formula & space group & system & functional & calculated energy gap [eV] \\
\hline
HgKTlTe & F4̄3m & - & HSE06 hybrid DFT & 1.73 \\
AlTi₂TaB₈ & P6/mmm & - & r2SCAN meta-GGA & 0.00 \\
CaHfPt2Sn & I-4m2 & - & HSE06 hybrid DFT & 0.00 \\
Ca2SeTe & P4/mmm & - & HSE06 hybrid DFT & 2.57 \\
In₂CdZr & P4/mmm & - & HSE06 hybrid DFT & 0.00 \\
aluminium monotelluride & Fm3̄m & -1.5% [001] uniaxial strain & r2SCAN meta-GGA & 0.00 \\
SnLaZn & I4/mmm & - & SCAN & 0.00 \\
BiZr₂ & I4/mmm & - & DFT (PBEsol) & 0.00 \\
AlIn₅As₂Sb₄ & P3m1 & (0001) biaxial strain, ε = -2% & B3PW91 & 0.44 \\
ZnMoNb₂ & P4/mmm & - & DFT (PBEsol) & 0.00 \\
ZnGa2Se3S & Cm & - & DFT (PBEsol) & 1.16 \\
In₃Hg₂Au₃Te₈ & P4̄ & keeping the Ag₃Hg₂In₃Te₈ lattice & DFT-LDA & 0.00 \\
AlZn₂SrSi & C2 & - & DFT (PBEsol) & 0.00 \\
Zn₃BeS₄ & P4̄3m & - & DFT (PBEsol) & 2.77 \\
TeSeO₆ & R3̄ & +1.2% [0001] uniaxial strain & N12-SX & 2.53 \\
AuCd2InS4 & I-42m & - & r2SCAN meta-GGA & 0.50 \\
potassium niobium oxide & P4mm & - & DD-r2SCANH & 3.53 \\
NiPd₅ & P4/mmm & - & BEEF-vdW & 0.00 \\
Au₂Tl₂Se₃S & Amm2 & - & DFT (PBEsol) & 0.00 \\
TlTaF6 & Fm-3m & - & HSE06 hybrid DFT & 6.24 \\
Ru₂HfB₂ & I4/mmm & - & HISS+SOC & 0.00 \\
VTiGe & I4/mmm & ε = +1% along [100], all other strain components zero & DFT (PBEsol) & 0.00 \\
gamma-Ge₂SiN₄ & - & +3% (111) biaxial strain, out-of-plane dimension fixed & DD-RSH-CAM & 3.13 \\
Cd₂Ca₂SiGe & Imma & - & DFT (PBEsol) & 0.00 \\